Calculated properties

DFT (PBEsol) gives LaYAl2O6 (space group I-42m) ((001) plane strained biaxially by -0.8%) an a of 5.215 Å, a cell length c of 7.583 Å, a mass per unit volume of 6.083 g/cm³, an average nearest-neighbor distance of 1.989 Å, a min. O–1NN distance of 1.884 Å and a distance from O to its farthest first-shell neighbor of 1.896 Å.
PET-MAD-S 1.6 (machine-learned potential) gives ZrTi2MoN4 (space group R3m) (+2.25% shear strain between [0001] and [1-100]) an E_strained − E_unstrained of 2.774 meV atom⁻¹ and a τ_shear of 3.898 GPa.
DFT (PBEsol) gives ordered LiMnP0.25As0.75 (space group P4mm) (remark: doubtful) an electronic density of states near the Fermi level (within about 0.4 eV) of 0.489 states/eV per atom.
DFT (PBE) predicts that Si (space group Ia-3) (-1.5% biaxial strain in the (001) plane) has a mass per unit volume of 2.585 g/cm³, an average nearest-neighbor distance of 2.340 Å, a min. Si–1NN distance of 2.340 Å, a distance from Si to its farthest first-shell neighbor of 2.381 Å and an ε_zz (z normal to the (001) plane) of 0.765 %. Experimentally, Si (Si-III (gamma), cubic, Ia-3) has a density of 2.559 g/cm³ (metastable, after pressure release).